{"compound": "Ru3CoNi2Al6", "space_group": "Amm2", "system": "Ag substituting for Ru (next to 8 Al, 2 Co, 1 Ni and 3 Ru), 1 in 6", "method": "GGA-PBEsol", "energy of substitution [eV]": 1.22}